At the r2SCAN+rVV10 level, Im-3m Fe(100) on I4/mmm Hf3Te2(001) shows a work of separation of 0.972 J/m², a shortest distance across of 2.57 Å and a contact potential of -0.358 eV. According to r2SCAN+rVV10, cubic Mo3Ga(110)/hexagonal Ru(10-11), coincidence cell 2 has a work of separation of 5.05 J/m², a shortest distance across of 2.29 Å and a contact potential of -1.06 eV. According to r2SCAN+rVV10, face-centered cubic Rh(111)/orthorhombic PtSi(100) has a work of separation of 4.05 J/m², a shortest distance across of 2.22 Å and a contact potential of 0.0827 eV. At the r2SCAN+rVV10 level, body-centered cubic Li(100)/tetragonal ZrSiS(001) shows a work of separation of 1.20 J/m², a shortest distance across of 2.44 Å and a contact potential of -1.81 eV. According to r2SCAN+rVV10, orthorhombic Ag2O3(010)/scheelite-type SrZnF4(001) has a work of separation of 1.14 J/m², a shortest distance across of 2.05 Å and an interface dipole of -0.0601 eV. At the r2SCAN+rVV10 level, full-Heusler Co2MnGe(111)/rhombohedral Bi2Se3(0001) (remark: this method failed a lab check: work of separation) shows a work of separation of 1.75 J/m². At the r2SCAN+rVV10 level, hexagonal Zr(0001)/α-Zn2SiO4(21-31) (remark: this method failed a lab check: work of separation) shows a work of separation of 2.72 J/m². According to r2SCAN+rVV10, hexagonal WN(10-10)/orthorhombic CaZrO3(010), coincidence cell 2 (remark: this method failed a lab check: work of separation) has a work of separation of 1.45 J/m². At the r2SCAN+rVV10 level, cubic TbHg(100)/cubic ThN(100) shows a work of separation of 2.80 J/m², a shortest distance across of 2.34 Å and a contact potential of 0.861 eV. At the r2SCAN+rVV10 level, NiAl(110) on Ti-ended Ti3SiC2(0001) (312 MAX structure) shows a work of separation of 4.10 J/m², a work of adhesion (at most twice the metal's surface energy) of 4.00 J/m², a contact angle of 0 degrees and a spacing of 2.30 Å. At the r2SCAN+rVV10 level, apatite Ca5P3O12F(11-20)/monoclinic Ba3P14(011) shows a work of separation of 0.444 J/m², a shortest distance across of 2.65 Å and an interface dipole of -1.23 eV. According to r2SCAN+rVV10, B3 AlSb(110)/cubic ZnTe(110) has a work of separation of 1.18 J/m², a shortest distance across of 2.59 Å and an interface dipole of 0.109 eV. According to r2SCAN+rVV10, rhombohedral Cs2O(10-14)/cubic CsPbBr3(100) has a work of separation of 0.790 J/m², a shortest distance across of 2.08 Å and an interface dipole of -1.92 eV. According to r2SCAN+rVV10, Fddd TiGe2(010) on Pnnm FeP2(001), fit 4 (remark: this method failed a lab check: work of separation) has a work of separation of 2.53 J/m². According to r2SCAN+rVV10, orthorhombic HfSi2(010)/hexagonal AlN(10-10), coincidence cell 2 (remark: this method failed a lab check: work of separation) has a work of separation of 2.12 J/m². At the r2SCAN+rVV10 level, Fddd RuAl2(001) on P63/mmc InSe(0001) shows a work of separation of 0.663 J/m², a shortest distance across of 2.56 Å and an interface dipole of -0.0731 eV. At the r2SCAN+rVV10 level, Pm-3m KMgF3(100) on P4/nmm Bi2OS2(001) shows a work of separation of 0.808 J/m², a shortest distance across of 2.65 Å and an interface dipole of -0.470 eV. According to r2SCAN+rVV10, a stack of two HgI2 monolayers has a work of separation of 0.212 J/m², a shear stiffness of 14.6 GPa/nm and a gap between the layers' outermost nuclei of 2.76 Å. At the r2SCAN+rVV10 level, P4/nmm LaCuOSe(102) on Pm-3m SrTiO3(100) shows a work of separation of 1.42 J/m², a shortest distance across of 1.95 Å and an interface dipole of -0.465 eV. According to r2SCAN+rVV10, orthorhombic YSi(111)/rhombohedral perovskite LaCuO3(11-20) has a work of separation of 4.46 J/m², a shortest distance across of 1.68 Å and a contact potential of -2.31 eV. According to r2SCAN+rVV10, I4/mcm Ta2B(101) on Fm-3m TaN(100) has a work of separation of 3.39 J/m², a shortest distance across of 2.10 Å and a contact potential of 0.691 eV. At the r2SCAN+rVV10 level, tetragonal RbAgO(101)/hexagonal MoSe2(0001), coincidence cell 2 shows a work of separation of 0.215 J/m², a shortest distance across of 3.26 Å and an interface dipole of -1.54 eV. According to r2SCAN+rVV10, Pm-3m NbRh3(110) on Im-3m W(110) has a work of separation of 5.17 J/m², a shortest distance across of 2.50 Å and a contact potential of -0.654 eV. At the r2SCAN+rVV10 level, cubic pyrochlore Ca2Ta2O7(100)/tetragonal Ca4As2O(001) shows a work of separation of 1.32 J/m², a shortest distance across of 2.19 Å and an interface dipole of 0.0887 eV.